First-principles data

Crystal & Space group & Case & Theory & Remark & E$_{surf}$ [J/m^2] \\
\hline
Y$_{3}$ScS$_{6}$(1 0 $\bar{3}$) surface & P2$_{1}$/m & - & r²SCAN+rVV10 & - & 0.86 \\
Hg$_{5}$O$_{4}$Br$_{2}$(1 2 1) surface & Ibam & - & r2SCAN & - & 0.29 \\
Ta$_{8}$Fe(1 0 1) surface & I4/mmm & - & r2SCAN & - & 2.78 \\
KLaTiNbO₆ & F-43m, #216 & (210) slab & r2SCAN & - & 1.34 \\
WGeAs & C2/m & (10-1) surface & PBEsol & - & 1.54 \\
LaRbS₄ & P4/nbm, tetragonal & (112) surface & r2SCAN & - & 0.42 \\
YBiTe(1 1 0) surface & P4/nmm & - & r²SCAN+rVV10 & - & 0.67 \\
Ba$_{4}$LaO$_{5}$(1 0 1) surface & I4/m & - & r2SCAN & - & 0.52 \\
Li$_{2}$SiSe$_{3}$(0 1 0) surface & Cc & - & r²SCAN+rVV10 & - & 0.53 \\
PtSbSe(1 0 0) surface & P2$_{1}$3 & - & r2SCAN & - & 0.41 \\
Sc$_{2}$Zr$_{5}$O$_{13}$(0001) surface & R3 & - & r2SCAN & - & 1.10 \\
Ba$_{3}$Ge$_{2}$N$_{2}$(1 1 $\bar{1}$) surface & P2$_{1}$/m & - & r2SCAN & - & 0.61 \\
ZnSc2S4 & Fd-3m & (311) surface & r2SCAN & - & 0.76 \\
Li$_{4}$TeO$_{5}$(0 0 1) surface & P$\bar{1}$ & - & r2SCAN & may be polar & 1.11 \\
Ag$_{2}$BeSiS$_{4}$(1 0 0) surface & I$\bar{4}$ & - & r2SCAN & - & 0.61 \\
K$_{2}$LiBO$_{3}$(1 1 0) surface & C2 & - & r2SCAN & - & 0.46 \\
RbPb2Sn2 & I4/mmm & (001) surface & r²SCAN+rVV10 & - & 0.37 \\
LaAg$_{8}$Al$_{4}$(3 1 0) surface & I4/mmm & - & r2SCAN & - & 1.15 \\
CaNiIn$_{3}$(2 1 0) surface & Pnma & no spin & r2SCAN & - & 0.87 \\
PrZnGa$_{3}$(1 1 0) surface & I4mm & - & r2SCAN & - & 0.89 \\
Y$_{5}$Ga$_{3}$(10$\bar{1}$2) surface & P6$_{3}$/mcm & - & r2SCAN & - & 1.07 \\
AsHS2 & Pna21 & (120) surface & r2SCAN & - & 0.09 \\
Sc$_{6}$Co$_{2}$H(1 0 2) surface & P2$_{1}$/c & no spin & r2SCAN & - & 1.34 \\
Ac$_{3}$SnSe$_{2}$(1 3 1) surface & C2/c & - & r²SCAN+rVV10 & - & 0.68 \\